crystal; case; method; remark; C_Q (e²qQ/h) of ¹⁷O [MHz]
amorphous InGaZnO4 cooled from the melt at 3 K/ps; O atom (bonded to 2 In, 1 Ga and 1 Zn at 1.85 to 2.31 Å), defect-free quenched configuration #4; r2SCAN with semicore states; "such values missed their lab check; a learned potential made the glass"; 2.58